Computed values

At the r2SCAN level, an In atom (neighbours O at 2.07, 2.08, 2.14, 2.17, 2.28 and 2.35 Å; nearest metal Zn at 2.90 Å; 3.81 Å from the defect) at interstitial H (charge 0; as H on metal; nearest metals Zn at 1.8 Å, In at 2.2 Å, In at 3.0 Å, Zn at 3.1 Å and Zn at 3.3 Å) in amorphous InGaZnO4 of low density (5.53 g/cm³) (remark: a learned potential made the glass; the structure isn't a minimum in HSE06; this form is never the stable one in HSE06) shows a net s spin on the atom (in its PAW sphere) of -0.002 electrons, a net p spin on the atom (in its PAW sphere) of -0.001 electrons and a net d spin on the atom (in its PAW sphere) of 0.001 electrons.

According to harmonic transition-state theory on optB88-vdW//rev-vdW-DF2, the reaction Mo(NH3)F* → Mo(NH3)* + F* on Mo/N-terminated β-Mo2N(001) (remark: the same calculation in rev-vdW-DF2 missed its lab check on barriers) has a log10 of the forward rate constant in s⁻¹ (200 °C) of 7.2, a log10 of the forward rate constant in s⁻¹ (300 °C) of 8.1 and a log10 of the forward rate constant in s⁻¹ (400 °C) of 8.7.